Simulation summary

LAK on r²SCAN geometries gives an O atom (bonded to 1 In, 1 Ga and 1 Zn; 2.74 Å from the defect) at an O vacancy holding one H (charge +1; as H on metal; the missing O was bonded to 2 In and 1 Ga; nearest metals In at 2.1 Å, In at 2.1 Å, Ga at 2.8 Å, Zn at 3.7 Å and Ga at 3.9 Å) in a-InGaZnO (In:Ga:Zn = 2:1:1) (remark: such values missed their lab check; a learned potential made the glass; includes a lasting rearrangement of the glass) a quadrupole coupling C_Q of ¹⁷O of 4.86 MHz.

PBEsol with a finer k-mesh on r²SCAN+rVV10 geometries predicts that a shorted FeCAP made of (001)-oriented Pca21 Hf$_{0.5}$Zr$_{0.5}$O$_2$ and Ag(111) electrodes (8 cation planes thick, ordered alloy, fcc Ag strained to fit the film, abrupt single-domain model, polarization counted from cubic fluorite) (remark: the same calculation in r2SCAN+rVV10 missed its lab check; includes any change in the interface's bonding) has a change in the electron barrier on polarization switching (pointing away from the electrode minus toward it) of -0.15 eV.

PBE0-D3(BJ) on r²SCAN+rVV10 geometries predicts that the reaction Si-O + NH3 → Si-NH2 + H-O of one molecule with one Si-O bond in amorphous phase of Si$_4$O$_5$N$_2$ (at one 1.62 Å bond picked as typical, with the attacked Si bonded to 3 O and 1 N, and the leaving O to 2 Si at an angle of 124° to the bond) (remark: barely checked against measurements; a learned potential made the glass; probably about 0.2 eV too low, to judge by coupled cluster on molecules; the attacked bond doesn't fully break) has a transition-state energy (relative to the free gas and the empty glass) of 2.24 eV and an activation barrier (from the molecule's lowest state beside the bond) of 2.50 eV.

r²SCAN predicts that an In atom (with a share of the trapped electrons; neighbours O at 2.19, 2.30, 2.37 and 2.56 Å; nearest metal Zn at 2.87 Å; 2.26 Å from the defect) at an O vacancy holding one H (charge -1; as H on metal; the missing O was bonded to 2 In and 2 Zn; nearest metals Zn at 1.6 Å, Zn at 2.2 Å, In at 2.3 Å, In at 2.6 Å and Zn at 3.1 Å) in InGaZnO$_4$ (amorphous) (remark: not checked against measurements; a learned potential made the glass; it may ionize in a larger cell; metals trap two of the electrons, and in HSE06 such forms are almost never as stable as charge +1; includes a lasting rearrangement of the glass; without the cell's charged background, about 0.2 eV higher per unit of positive charge; with the core hole its sign may differ) has an initial-state In 1s binding-energy shift (relative to its element's mean in the defect-free film) of 0.18 eV and an initial-state In 1s binding-energy shift (relative to the same atom without the defect) of -0.27 eV.